PBE0-D3(BJ)/SMD//B3LYP-D4 predicts that the cleavage of the Sn–O bond by aqueous OH⁻ in the Sn(OH)<sub>3</sub>-OSn(OH)<sub>3</sub> cluster model of SnO<sub>2</sub> (1 further explicit water, etchant at 1 mol/L, hydrolysis) (remark: this method missed its lab check; includes the metal's uptake of water; the metal may hold too few waters; with so few waters the separated reactants lie too high, so the etchant seems too reactive; forms with a further bridge, which can be much lower, were left out) has a complexation free energy at 25 °C (reactant complex minus separated reactants) of -123.7 kJ/mol, a Gibbs free energy of activation for Sn–O bond cleavage at 25 °C relative to the separated reactants of -84.7 kJ/mol and a free energy of the product complex with respect to the isolated reactants at 25 °C of -90.6 kJ/mol.

DD-PBE0 on HSE06 geometries predicts that a pair made of F on the O site and a Ga vacancy defect in beta-Ga<sub>2</sub>O<sub>3</sub> (C2/m) (charge 0, spin 1, on the Ga site with 4 O at a mean 1.84 Å and the O site with 3 Ga at a mean 1.91 Å, about C1 symmetry, nucleus: O with 3 Ga at 1.86 to 2.01 Å, 4.91 Å from the atom with the most spin) (remark: the sign means little, as η is near 1) has a ¹⁷O nuclear quadrupole coupling e²Qq/h of -5.75 MHz.

B2GP-PLYP-D3(BJ)//ωB97X-D3(BJ) predicts that the gas-phase electron-impact dissociative ionization e + Sb(CF<sub>3</sub>)Cl<sub>2</sub> → SbCl<sub>2</sub>⁺ + CF<sub>3</sub> + 2e (remark: not checked against measurements) has an E<sub>th</sub> (thermochemical, 0 K) of 10.48 eV.

RPBE gives Cu at the (11-23)[1-100] symmetric tilt grain boundary in hcp Ru (solute coverage 1.21 atoms/nm²) (remark: the same calculation in r2SCAN missed its lab check) a segregation energy at the most stable site, relative to the most stable site in bulk Ru (negative = bound) of -0.67 eV.

HSE06 on r²SCAN+rVV10 geometries gives lutetium-doped GaN, hexagonal BN-like polymorph with planarity enforced, 4.17% cation-site doping (fully relaxed, single Ga<sub>46</sub>Lu<sub>2</sub>N<sub>48</sub> SQS) (remark: not checked against measurements) a relative energy with respect to the wurtzite phase of 455.7 meV per formula unit.

r²SCAN-D4//ωB97X-D3(BJ) gives the reaction InCl(NH<sub>2</sub>)<sub>2</sub>(g) + e⁻ → InCl(NH<sub>2</sub>)(g) + NH<sub>2</sub>⁺(g) + 2e⁻ (remark: not checked against measurements) an E<sub>th</sub> (thermochemical, 0 K) of 13.81 eV.

r²SCAN+rVV10 predicts that one Mo atom on free-standing monolayer 1H-MoS2 with Nb in place of one Mo (at the transition state for passing through) has a perpendicular distance from the mid-plane of the sheet of 0.07 Å, a net atomic charge of Mo from Bader analysis of 0.98 e, a μ_Mo (Hirshfeld) of 0.04 Bohr magnetons, a total magnetization of 1 Bohr magnetons, a nearest-neighbor Mo–S distance of 2.32 Å and a d(Mo-Mo)_min of 2.37 Å.

LAK + Boltzmann transport predicts that Al-terminated CsCl-type NiAl(100) roughened by 0.75 monolayer of its own atoms on random lattice sites (sample-averaged (N = 2), 131 Å² surface area per cell) (remark: the same calculation in r2SCAN missed its lab check on pure metals) has a drift-momentum loss fraction 1 − p on electron scattering (specular = 0) of 0.857 and a Δρ·d per surface, thick-film limit of 9.68 μΩ cm nm.

DD-PBE0 on r²SCAN+rVV10 geometries gives perovskite-type SrTiO<sub>3</sub> with 1 Sr atom and 1 O atom removed from a cell of 8 formula units (lowest-energy arrangement identified, zero stress, space group Cm (No. 8)) (remark: not checked against measurements) a calculated bandgap of 3.52 eV.

DD-PBE0 on HSE06 geometries predicts that Cu on the Si site in alpha-quartz SiO<sub>2</sub> (P3<sub>2</sub>21) (spin-1/2 center with charge -2 and roughly C2 symmetry) has a total spin-up minus spin-down population of the Cu atoms of 0.88 electrons, a total spin-up minus spin-down population of the O atoms of 0.11 electrons and a total spin-up minus spin-down population of the Si atoms of 0.01 electrons.

r²SCAN+rVV10 gives a free-standing (0001) film of 6 cation layers cut from wurtzite (P63mc) AlN (2×2 cell, with 2 × (NH2⁻ added on the positive face and H⁺ added on the negative face) per 33 Å² cell) (remark: not checked against measurements; unsure, as the film's gap is nearly or fully closed in r2SCAN+rVV10; includes the effect of the field from its faces' net charge) a surface excess energy per unit area relative to the parent crystal and gaseous NH<sub>3</sub> at 0 K, averaged over both sides of 1.439 J/m2, a 0 K formation energy E<sub>form</sub> relative to wurtzite bulk (P63mc) and NH<sub>3</sub>(g) of 249.5 meV per cation and an adsorption energy ΔE<sub>ads</sub> of NH<sub>3</sub> on the bare slab, normalized per pair of surface charges added (negative if stabilizing) of -5.332 eV.

ωB97M-V/SMD//B3LYP-D4 with no outer waters gives aqueous [HfF3(OH)3]²⁻ (octahedral, singlet) a HOMO energy level (E<sub>HOMO</sub>) of -10.208 eV, a LUMO energy (may be a diffuse state) of 0.926 eV, a gas-to-solution transfer energy (continuum solvent model) of -884.0 kJ/mol and a magnitude of the dipole moment with the center of mass as origin of 5.76 D.

ωB97M-V//ωB97X-D3(BJ) predicts that gaseous Zn(SiMe3)⁻ (anion of: (trimethylsilyl)zinc) has a multiplicity of the electronic ground state of 1.

r²SCAN + transition-state theory gives a-In<sub>2</sub>O<sub>3</sub> with interstitial H (independent structural model 3 with 180 atoms) (remark: a learned potential made the glass; the activation energy is too high, to judge by measurements) a diffusion activation energy of the defect (charge state +1, 100–400 °C) of 1.28 eV and a log10 of the frequency factor D<sub>0</sub> for diffusion in cm²/s, charge +1, 100–400 °C of -1.6.

DFT (PBEsol) gives Mo on the Ta site in rock-salt TaC (Fm-3m) (remark: not checked against measurements) a principal value of the isotropic elastic dipole tensor, P (positive = expansive) of -3.0 eV.

r2SCAN meta-GGA gives Te on N's site at the I1 stacking fault on (0001) in GaN (P63mc) (charge +1) (remark: not checked against measurements) a dopant segregation energy at the site closest to the fault plane, taken from the side of the polar fault with the lower dopant energy, negative values meaning segregation is favored of 0.004 eV and a dopant segregation energy at the most favorable site near the fault, taken from the side of the polar fault with the lower dopant energy, negative values meaning segregation is favored of -0.050 eV.